DFT results

Crystal & Space group & Case & Theory & Remark & Result \\
\hline
TiVC2 & P63/mmc & - & DFT-HSE06 & - & density of electronic states g(E) within roughly 0.2 eV on either side of the Fermi level 0.499 states/eV per atom \\
P1 Se1 Ti1 & Immm & cell parameters taken from ZrPSe & r2SCAN+SOC & - & density of electronic states g(E) within roughly 0.2 eV on either side of the Fermi level 0.277 states/eV per atom \\
LaCuGaAl₂ intermetallic & Imm2 & cell parameters taken from LaPdGaAl₂ & DFT (LDA) & - & density of electronic states g(E) within roughly 0.2 eV on either side of the Fermi level 0.316 states/eV per atom \\
S1 Se1 Ti1 & P2₁/m & - & SOGGA & - & density of electronic states g(E) within roughly 0.2 eV on either side of the Fermi level 0.240 states/eV per atom \\
RhSn₂ intermetallic & I4/mcm & - & MS-B86bl & - & density of electronic states g(E) within roughly 0.2 eV on either side of the Fermi level 0.379 states/eV per atom \\
La₂NiAg intermetallic & P4/mmm & - & DFT-PBEsol & - & density of electronic states g(E) within roughly 0.2 eV on either side of the Fermi level 1.094 states/eV per atom; average Fermi velocity 3.622 10⁵ m/s; G_VRH 12.35 GPa; isotropic Young's modulus in the Voigt–Reuss–Hill (VRH) scheme 34.76 GPa; elastic stiffness c11 86.28 GPa; elastic stiffness c12 53.01 GPa \\
Ru₂Co intermetallic & P6₃/mmc & cell parameters taken from Fe₂Co & DFT-PBEsol & - & density of electronic states g(E) within roughly 0.2 eV on either side of the Fermi level 1.374 states/eV per atom; spin polarization ratio near the Fermi energy 8.52 %; largest local magnetic moment (spin contribution) 0.470 μB \\
As2O2Te & I4/mmm & - & rMS-RPBEl & - & density of electronic states g(E) within roughly 0.2 eV on either side of the Fermi level 0.132 states/eV per atom \\
CoCuIn₃ intermetallic & P3m1 & - & DFT (LDA) & - & density of electronic states g(E) within roughly 0.2 eV on either side of the Fermi level 0.385 states/eV per atom \\
NbMoW intermetallic & Imma & - & DFT-PBEsol & - & density of electronic states g(E) within roughly 0.2 eV on either side of the Fermi level 1.178 states/eV per atom; direction-averaged Drude plasma frequency 3.617 eV; product of resistivity and electron mean free path, averaged over directions 10.09 10⁻¹⁶ Ω m² \\
C1 Si6 Sn3 & Imm2 & ε_biax = +3% in the (001) plane & DFT-r2SCAN & - & density of electronic states g(E) within roughly 0.2 eV on either side of the Fermi level 0.151 states/eV per atom; energy difference ΔE with respect to the unstrained lattice 16.31 meV/atom; half-trace of the in-plane stress tensor (compression negative) 3.848 GPa \\
TiZrSn2As2 & P4mm & - & DFT-r2SCAN & - & density of electronic states g(E) within roughly 0.2 eV on either side of the Fermi level 0.454 states/eV per atom \\
AuSiP2 & P-4m2 & - & DFT-HSE06 & - & density of electronic states g(E) within roughly 0.2 eV on either side of the Fermi level 0.339 states/eV per atom; average Fermi velocity 4.861 10⁵ m/s \\
Mn4Pd3Pt & P4/mmm & - & DFT-HSE06 & not the ground state & density of electronic states g(E) within roughly 0.2 eV on either side of the Fermi level 0.222 states/eV per atom; largest local magnetic moment (spin contribution) 4.458 μB \\
CaSb2 & P21/m & - & DFT-r2SCAN & doubtful: this method may have relaxed the cell to another structure than the given one & density of electronic states g(E) within roughly 0.2 eV on either side of the Fermi level 0.111 states/eV per atom \\
CuZn₂Al intermetallic & Pmmn & - & SG4 & - & density of electronic states g(E) within roughly 0.2 eV on either side of the Fermi level 0.202 states/eV per atom \\